Calculated properties

HSE06 run on polar orthorhombic hafnia [No. 29], diffusion of interstitial Cu, 2+ charge state, unpaired electrons: 1 finished: E_mig along [0 0 1] = 2.00 eV
r2SCAN run on 3C-silicon carbide, diffusion of interstitial Ge, 4+ charge state (remark: this method missed its lab check) finished: three-dimensional diffusion barrier = 4.03 eV
HSE06 run on zinc-blende gallium arsenide, Ga-vacancy-assisted migration of Ga-site Zn, 4- charge state (remark: The guest and the vacancy have formal charges of one sign, so they may repel, and be kept together only by the definition; this method missed its lab check) finished: three-dimensional diffusion barrier = 2.05 eV
r2SCAN run on bixbyite indium(III) oxide [No. 206], diffusion of interstitial Co, 3+ charge state (remark: At the highest saddle the closed shell isn't the lowest electronic state; If the spin changes on the way, to 2 unpaired electrons, the barrier in r2SCAN in the smaller cell could be as low as 1.27 eV; If the spin changes on the way, to 4 unpaired electrons, the barrier in r2SCAN could be as low as 1.04 eV; If the spin changes on the way, to 4 unpaired electrons, the barrier in HSE06 could be as low as 0.83 eV) finished: three-dimensional migration energy = 1.95 eV
RPA+ on r2SCAN's orbitals run on tetragonal STO, diffusion of interstitial Mo, 6+ charge state (remark: In r2SCAN a form with the displaced host atom further from the guest, or the host further rearranged, lies up to 0.1 eV below the lowest compact form; this method missed its lab check) finished: three-dimensional diffusion barrier = 3.21 eV
RPA+ on HSE06's orbitals run on β-silicon nitride, diffusion of interstitial S, 2- charge state (remark: this method missed its lab check) finished: migration energy E_m parallel to [0 0 1] = 0.09 eV
RPA+ on r2SCAN's orbitals run on garnet YAG, diffusion of interstitial N, 1- charge state (remark: this method missed its lab check) finished: migration energy E_m parallel to [1 1 -1] = 0.98 eV
CCSD(T) embedded in RPA+ run on rock-salt magnesium oxide, diffusion of interstitial He, neutral charge state (remark: this method missed its lab check) finished: three-dimensional diffusion barrier = 0.76 eV
HSE06 run on wurtzite zinc oxide, diffusion of interstitial Ag, 1+ charge state (remark: this method missed its lab check) finished: E_mig (within the (0 0 1) plane) = 0.41 eV
r2SCAN run on β-gallium(III) oxide [No. 12], O-vacancy-assisted migration of O-site F, 1+ charge state finished: E_mig along [0 1 0] = 3.37 eV, highest saddle-point energy for solute jumps = 3.25 eV, upper-bound migration energy E_m parallel to the (2 0 1) plane = 3.84 eV, upper bound on the 3D migration barrier = 3.94 eV
HSE06 run on zinc-blende ZnTe, diffusion of interstitial Na, 1+ charge state (remark: this method missed its lab check) finished: three-dimensional diffusion barrier = 0.90 eV
HSE06 on a learned potential's paths run on alumotantite (aluminum tantalate), O vacancy diffusion, ion charge: -2, path: the easiest finished: activation energy for migration = 1.37 eV
r2SCAN run on zinc-blende ZnSe, diffusion of interstitial Cu, 1+ charge state (remark: this method missed its lab check) finished: three-dimensional diffusion barrier = 0.29 eV
HSE06 on a learned potential's paths run on silver cadmium gallium sulfide (AgCd2GaS4) [No. 31], Ag vacancy diffusion, ion charge: 1, path: the easiest finished: activation energy for migration = 1.27 eV
RPA+ on HSE06's orbitals run on zinc-blende boron nitride, diffusion of interstitial Cr, 2+ charge state, unpaired electrons: 2 (remark: this method missed its lab check) finished: three-dimensional diffusion barrier = 2.27 eV
CCSD(T) embedded in RPA+ run on zinc-blende indium phosphide, diffusion of interstitial Sb, 1+ charge state (remark: The region's orbitals weren't clearly set apart from the rest in both structures, so the two regions may not be alike) finished: three-dimensional diffusion barrier = 0.96 eV
r2SCAN run on rock-salt tantalum carbide [No. 225], Ta-vacancy-assisted migration of Ta-site Mo (remark: The lowest form has the vacancy as far from the guest as the definition allows, so they may repel, and be kept together only by the definition) finished: three-dimensional migration energy = 4.91 eV, highest saddle-point energy for solute jumps = 4.59 eV
RPA+ on r2SCAN's orbitals run on wurtzite gallium nitride, diffusion of interstitial W, 2+ charge state, unpaired electrons: 2 (remark: this method missed its lab check) finished: E_mig (within the (0 0 1) plane) = 1.09 eV
r2SCAN on a learned potential's paths run on CaC2-type cerium dicarbide, C vacancy diffusion, path: the easiest finished: activation energy for migration = 2.29 eV
RPA+ on r2SCAN's orbitals run on ordered zinc-blende In0.5Ga0.5As, diffusion of interstitial P, 1+ charge state finished: E_mig (within the (0 0 1) plane) = 0.92 eV
r2SCAN run on zinc-blende boron arsenide [No. 216], B-vacancy-assisted migration of B-site La, 3- charge state finished: three-dimensional migration energy = 3.19 eV
r2SCAN on a learned potential's paths run on delafossite CuLaO2 [No. 166], diffusion of interstitial Cu, ion charge: 1, path: the easiest finished: activation energy for migration = 0.52 eV
RPA+ on HSE06's orbitals run on rutile titanium dioxide, diffusion of interstitial H, 1+ charge state (remark: The test that the top is a first-order saddle didn't settle; this method missed its lab check) finished: migration energy E_m parallel to [0 0 1] = 0.78 eV
r2SCAN+rVV10 on a learned potential's paths run on La2SbTe [No. 123], La vacancy diffusion, path: the easiest finished: activation energy for migration = 2.38 eV